compound, system, theory, remark, non-dissociative adsorption energy (negative if bound) [eV]
bare Ru(0001) slab, "H2O adsorbed on a full inhibitor layer of butanal (bound by butanal → C4H7O* + ½ H2; 3.8 per nm²), 1.57 nm² cell", rev-vdW-DF2//r²SCAN+rVV10, r2SCAN+rVV10 missed its lab check on layers' densities and losses; includes a rearrangement of the surface, -0.36
bare W(110), "methoxo(methyl)bis(methylcyclopentadienyl)hafnium adsorbed on a full inhibitor layer of butanal (bound by butanal → C4H7O* + ½ H2; 4.0 per nm²), 1.48 nm² cell", optB88-vdW//r²SCAN+rVV10, not checked against measurements, -0.95